(CO2)2(SO3) (C2, monoclinic) by r2SCAN+rVV10 -> atomic volume 14 Å³/atom